Calculated properties

Formula, Space group, System, Functional, Magnetization M [μB/atom]
WTi2ReS8, P-6m2, -0.8% biaxial strain in the (0001) plane, PBE+D3(BJ), 0.04